Calculated properties

When thermal ALD of TiSi on Si-terminated TiSi(210) (axes b < c < a) from TiCpCl3, then SiH3N(CH3)2 (doses: 10 Pa for 2 s then 100 Pa for 10 s, with 5 s purges) is calculated with a mean-field microkinetic model on r2SCAN+rVV10//rev-vdW-DF2 (worse than guessing on published processes) (remark: this model missed its lab check; the model has no sink for the precursor's carbon, so any that stays limits growth; some by-products' volatility is assumed; no growth of TiSi, with solid SiC favoured; that may be false, as this functional puts deposition too far uphill), the net Si GPC at 200 °C is 0.00 atoms/nm², the net Ti GPC at 200 °C is 0.00 atoms/nm², the net Si GPC at 300 °C is 0.00 atoms/nm², the net Ti GPC at 300 °C is 0.00 atoms/nm², the net Si GPC at 400 °C is 0.00 atoms/nm² and the net Ti GPC at 400 °C is 0.00 atoms/nm². When thermal ALD of TiSi2 on Si-terminated C49-TiSi2(021) (axes a < c < b) from Ti(N(CH3)2)3Cp, then SiH4 (doses: 10 Pa for 2 s then 100 Pa for 10 s, with 5 s purges) is calculated with a mean-field microkinetic model on rev-vdW-DF2 (worse than guessing on published processes) (remark: this model missed its lab check; the model has no sink for the precursor's carbon, so any that stays limits growth; no growth of TiSi2, with solid Si3N4 favoured; that may be false, as this functional puts deposition too far uphill), the net Si GPC at 100 °C is 0.00 atoms/nm² and the net Ti GPC at 100 °C is 0.00 atoms/nm².